Calculated properties

compound & space group & case & theory & remark & result \\
\hline
TaPtAl & F$\bar{4}$3m & temp. 300 K & r2SCAN & - & wavenumber below which vibrational modes carry 50% of the heat current 80 cm-1; wavenumber below which vibrational modes carry 90% of the heat current 120 cm-1 \\
La$_2$OTe$_2$ & Ibam & valence-band holes & r²SCAN + spin-orbit coupling & The undoped crystal's own electrons and holes change the coefficient by 10 μV/K or more up to 10¹⁸ per cm³ at 600 K and up to 10¹⁹ at 900 K, and the second set's often at heavier doping and lower temperature too. Those values, of which some even have their sign reversed, hang on the gap, and on giving electrons and holes the same relaxation time. r2SCAN usually makes a gap too narrow. HSE06 gives these bands a gap of 0.59 eV & max. power factor/τ (Seebeck magnitude ≥ 100 μV/K, T = 600 K) 8.6 ×10¹⁰ W/(m K² s) \\
CsPdTe & C2/m & at 300 K & r²SCAN+rVV10 & - & cubic anharmonic force as a percentage of the harmonic force at classical thermal displacements 26; percentage contribution of four-phonon processes to the scattering of heat-carrying phonons 19; wave-like tunneling share of κ$_L$ in percent 8 \\
Zn$_2$Sc$_2$O$_5$ & R3m & temp. 300 K & r2SCAN & - & κ$_L$,a 12 W/(m·K); LTC along the b-axis 12 W/(m·K); κ$_L$ along c 8.1 W/(m·K) \\
chalcopyrite CuInS$_2$ & I$\bar{4}$2d & valence-band holes & HSE06 + spin-orbit coupling & - & Seebeck coefficient (1e+18 cm⁻³ doping, 300 K) 599 μV K⁻¹; Seebeck coefficient (1e+19 cm⁻³ doping, 300 K) 401 μV K⁻¹; Seebeck coefficient (1e+20 cm⁻³ doping, 300 K) 211 μV K⁻¹; Seebeck coefficient (1e+21 cm⁻³ doping, 300 K) 66 μV K⁻¹ \\
monoclinic ferroelectric Sn$_2$P$_2$S$_6$ & - & - & r²SCAN+rVV10 & - & r.m.s. amplitude of vibration of sulfur parallel to the a axis at 298 K 0.126 Å; RMS atomic displacement (S, b axis, 298 K) 0.131 Å; r.m.s. amplitude of thermal vibration of S along the c-axis at T = 298 K 0.129 Å \\
defect chalcopyrite HgAl$_2$Se$_4$ & - & valence-band holes & HSE06 + spin-orbit coupling & - & largest ratio of power factor to scattering time at 300 K 20 ×10¹⁰ W/(m K² s); largest ratio of power factor to scattering time at 600 K 40 ×10¹⁰ W/(m K² s); largest ratio of power factor to scattering time at 900 K 47 ×10¹⁰ W/(m K² s) \\
ThAgPO & P4/nmm & - & r2SCAN & - & one-dimensional rms displacement of Th atoms at 0 K 0.028 Å; one-dimensional rms displacement of Ag atoms at 0 K 0.043 Å; one-dimensional rms displacement of P atoms at 0 K 0.049 Å; one-dimensional rms displacement of O atoms at 0 K 0.056 Å \\